1. gadolinium tungstate (Gd2W3O12) (C2/c): r2SCAN meta-GGA magnetization M 0.82 μ_B/atom
2. BaRhSn2Ge (I4mm): r2SCAN meta-GGA abs. cross section per particle volume (small sphere in water, 400–700 nm) 17 μm²/μm³, abs. cross section per particle volume (small sphere in water, 700–1350 nm) 5.6 μm²/μm³
3. C6H8N4O6S2 (C2/c): r2SCAN+rVV10 average net Bader charge per C atom 0.34 e, average net Bader charge per H atom 0.38 e, average net Bader charge per O atom -1.39 e, average net Bader charge per N atom -0.84 e, average net Bader charge per S atom 3.29 e
4. Ca2Ni15Al2 (R-3m): r2SCAN meta-GGA bulk resistivity times mean free path along the axis where the product is largest 15.2 ×10⁻¹⁶ Ω m², transport spin polarization 58 %
5. Mo2Fe6P3 (Pmmn): r2SCAN meta-GGA distance between the nearest iron and phosphorus atoms 2.17 angstrom, distance between the nearest molybdenum and phosphorus atoms 2.44 angstrom
6. Cs2TcBrCl5 (I4mm): HSE06 hybrid DFT computed direct band gap 3.22 eV
7. KTlIrF6 (P-31c): r2SCAN meta-GGA E_above_hull 44 meV/atom, cohesive energy E_c 3.82 eV per atom, density 5.53 g/cc, formation energy per atom including spin-orbit coupling -2.122 eV per atom
8. selenium monosulfide (SeS) (P1): r2SCAN+rVV10 computed E_g 1.60 eV
9. HgAu2Te2 (C2/m): r2SCAN+rVV10 occupation n_5p per Te atom 4.4, DOS-weighted average of E − E_VBM over occupied Te 5p states -2.99 eV
10. C14H14MnN2O5S2 (C2/c): r2SCAN+rVV10 on-site magnetic moment m_Mn 4.26 μB
11. Li13Cd3 (Amm2): r2SCAN meta-GGA absorptive part of the interband relative permittivity at 0.5 eV 83, absorptive part of the interband relative permittivity at 0.75 eV 39, absorptive part of the interband relative permittivity at 1 eV 18, absorptive part of the interband relative permittivity at 1.25 eV 8.8, absorptive part of the interband relative permittivity at 1.5 eV 5.1, absorptive part of the interband relative permittivity at 2 eV 3.9
12. Zr8Rh3Ag (P4/mmm): r2SCAN meta-GGA avg. Bader vol. (Zr) 17.7 Å³, avg. Bader vol. (Rh) 23.2 Å³, avg. Bader vol. (Ag) 24.2 Å³
13. Sr4InBi (Pmmn): r2SCAN meta-GGA computed E_g 0.00 eV
14. Ba2Pt6AsP (R-3m): r2SCAN meta-GGA avg. Bader vol. (Ba) 24.6 Å³, avg. Bader vol. (Pt) 21.8 Å³, avg. Bader vol. (As) 16.7 Å³, avg. Bader vol. (P) 12.8 Å³
15. BaNiSi3 (I4mm): r2SCAN meta-GGA occupation n_5p per Ba atom 5.9, normalized first moment of the occupied Ba 5p projected density of states about E_F -12.96 eV, occupation n_3d per Ni atom 8.9, normalized first moment of the occupied Ni 3d projected density of states about E_F -2.09 eV, occupation n_3p per Si atom 3.0, normalized first moment of the occupied Si 3p projected density of states about E_F -3.45 eV
16. AgSnTeSe (R-3m): r2SCAN+rVV10 Ag-4d N(E_F) per eV per Ag atom 0.057, Sn-5s N(E_F) per eV per Sn atom 0.25, Sn-5p N(E_F) per eV per Sn atom 0.087, Te-5s N(E_F) per eV per Te atom 0.005, Te-5p N(E_F) per eV per Te atom 0.36, Se-4p N(E_F) per eV per Se atom 0.30
17. Pt2Ag2Au3 (C2/m): r2SCAN meta-GGA bulk resistivity times mean free path along the axis where the product is largest 14.3 ×10⁻¹⁶ Ω m²
18. Fr3H2Cl (P-3m1): r2SCAN+rVV10 shifted to the HSE06 gap long-wavelength refractive index 1.72, high-frequency dielectric constant 2.97, optical constant n at 589 nm 1.77, long-wavelength Δn 0.003, birefringence at a wavelength of 589 nm 0.005, Abbe value 19
19. V2Mo3 (R-3m): r2SCAN meta-GGA bulk resistivity times mean free path along the axis where the product is largest 10.9 ×10⁻¹⁶ Ω m²
20. potassium tetrafluoropalladate(II) (K2PdF4) (C2/m): r2SCAN + spin-orbit coupling VB spin splitting 0.00 meV, valence-band spin-splitting coefficient α 0.00 eV Å, CB spin splitting 0.00 meV, conduction-band spin-splitting coefficient α 0.00 eV Å
21. Rb4Ag2SbAs (Amm2): r2SCAN+rVV10 stiffness coefficient c11 29.0 GPa, stiffness coefficient c12 7.0 GPa, stiffness coefficient c13 20.8 GPa, stiffness coefficient c22 42.4 GPa, stiffness coefficient c23 10.8 GPa, stiffness coefficient c33 37.0 GPa
22. Sc6BiP2Se3 (C2/m): r2SCAN meta-GGA Sc-3d N(E_F) per eV per Sc atom 0.64, Bi-6s N(E_F) per eV per Bi atom 0.004, Bi-6p N(E_F) per eV per Bi atom 0.12, P-3p N(E_F) per eV per P atom 0.033, Se-4p N(E_F) per eV per Se atom 0.057
23. dicalcium cuprate (Ca2CuO3) (Immm): HSE06 hybrid DFT maximum magnitude of the atomic-sphere moment μ(Cu) 0.64 μB; vs measured: ordered moment 0.1 μB (for Cu, approximate value)
24. MnAu8Al2 (P-1): r2SCAN meta-GGA volume magnetization μ_0M 0.28 T, spin polarization at the Fermi level -6 %